Computed values

When an O atom (bonded to 1 In and 3 Zn at 1.97 to 2.14 Å) in non-crystalline In–Ga–Zn oxide with [In]:[Ga]:[Zn] = 3:1:2 (defect-free, quenched sample 7) is calculated with HSE06 on r²SCAN geometries (remark: such values missed their lab check; a learned potential made the glass; the sign means little, as η is near 1), the ¹⁷O NMR quadrupolar coupling parameter C_Q is 2.21 MHz.

We ran DFT (r2SCAN) on an O atom (bonded to 4 Zn at 1.87 to 2.02 Å) in low-density a-InGaZnO<sub>4</sub> (ρ = 5.53 g/cm³) (defect-free, quenched sample 5) (remark: such values missed their lab check; a learned potential made the glass) and found that its ¹⁷O NMR quadrupolar coupling parameter C_Q is 2.15 MHz and its electric field gradient asymmetry parameter is 0.35.

We ran HSE06 on r²SCAN geometries on an O atom (bonded to 3 In; 3.89 Å from the defect) at interstitial H (charge -1; as a hydroxyl; nearest metals Zn at 2.5 Å, In at 2.6 Å, In at 2.7 Å, In at 3.4 Å and In at 3.6 Å) in non-crystalline In–Ga–Zn oxide with [In]:[Ga]:[Zn] = 10:1:1 (remark: such values missed their lab check; a learned potential made the glass; it may ionize in a larger cell; metals trap two of the electrons, and in HSE06 such forms are almost never as stable as charge +1; includes a lasting rearrangement of the glass) and found that its ¹⁷O NMR quadrupolar coupling parameter C_Q is 5.77 MHz.

When an O atom (bonded to 3 In; 2.65 Å from the defect) at interstitial H (charge -1; as a hydroxyl; nearest metals In at 2.6 Å, In at 2.6 Å, In at 3.2 Å, Ga at 3.2 Å and In at 3.3 Å) in indium gallium oxide (amorphous, 3 In per 1 Ga) is calculated with HSE06 on r²SCAN geometries (remark: such values missed their lab check; a learned potential made the glass; it may ionize in a larger cell; metals trap two of the electrons, and in HSE06 such forms are almost never as stable as charge +1), the ¹⁷O NMR quadrupolar coupling parameter C_Q is 3.18 MHz.

When an O atom (bonded to 1 In and 2 Ga; 2.86 Å from the defect) at interstitial H (charge -1; as H on metal; nearest metals In at 1.9 Å, In at 1.9 Å, Ga at 2.8 Å, Ga at 2.9 Å and In at 3.2 Å) in non-crystalline In–Ga–Zn oxide with [In]:[Ga]:[Zn] = 4:2:3 is calculated with LAK on r²SCAN geometries (remark: such values missed their lab check; a learned potential made the glass; usually not the lowest form at this charge), the ¹⁷O NMR quadrupolar coupling parameter C_Q is 5.02 MHz.

When an O atom (bonded to 4 In at 2.12 to 2.40 Å) in amorphous In2O3 (defect-free, quenched sample 1) is calculated with LAK on r²SCAN geometries (remark: such values missed their lab check; a learned potential made the glass; the sign means little, as η is near 1), the ¹⁷O NMR quadrupolar coupling parameter C_Q is 1.88 MHz.

We ran LAK on r²SCAN geometries on an O atom (bonded to 2 Ga and 1 Zn; 2.99 Å from the defect) at interstitial H (charge -1; as H on metal; nearest metals Zn at 1.7 Å, Zn at 1.7 Å, In at 2.5 Å, Ga at 3.0 Å and Zn at 3.2 Å) in non-crystalline In–Ga–Zn oxide with [In]:[Ga]:[Zn] = 2:1:1 (remark: such values missed their lab check; a learned potential made the glass; usually not the lowest form at this charge) and found that its ¹⁷O NMR quadrupolar coupling parameter C_Q is 4.69 MHz.

When an O atom (bonded to 1 In and 3 Zn; 2.57 Å from the defect) at interstitial H (charge -1; as H on metal; nearest metals In at 1.9 Å, In at 1.9 Å, In at 2.8 Å, Zn at 3.0 Å and Zn at 3.2 Å) in amorphous In-Ga-Zn oxide (In:Ga:Zn = 5:1:6) is calculated with HSE06 on r²SCAN geometries (remark: such values missed their lab check; a learned potential made the glass; usually not the lowest form at this charge), the ¹⁷O NMR quadrupolar coupling parameter C_Q is 2.09 MHz.

We ran DFT (r2SCAN) on an O atom (bonded to 4 In at 2.09 to 2.33 Å) in amorphous In-Ga-Zn oxide (In:Ga:Zn = 3:1:1) (defect-free, quenched sample 3) (remark: such values missed their lab check; a learned potential made the glass) and found that its ¹⁷O NMR quadrupolar coupling parameter C_Q is -1.92 MHz and its electric field gradient asymmetry parameter is 0.53.

When an O atom (bonded to 1 In and 3 Zn at 1.96 to 2.24 Å) in non-crystalline In–Ga–Zn oxide with [In]:[Ga]:[Zn] = 5:1:3 (defect-free, quenched sample 3) is calculated with HSE06 on r²SCAN geometries (remark: such values missed their lab check; a learned potential made the glass), the ¹⁷O NMR quadrupolar coupling parameter C_Q is 3.38 MHz.

When an O atom (of a hydroxyl; neighbours Zn at 2.00 Å (which has 4 O), In at 2.18 Å (6 O), In at 2.26 Å (6 O); H at 1.011 Å; 1.01 Å from the defect) at interstitial H (charge +1; as a hydroxyl; nearest metals Zn at 2.3 Å, In at 2.6 Å, In at 2.7 Å, In at 2.8 Å and In at 2.8 Å) in indium zinc oxide (amorphous, 2 In per 1 Zn) is calculated with HSE06 on r²SCAN geometries (remark: such values missed their lab check; a learned potential made the glass), the ¹⁷O NMR quadrupolar coupling parameter C_Q is -3.54 MHz and the electric field gradient asymmetry parameter is 0.66.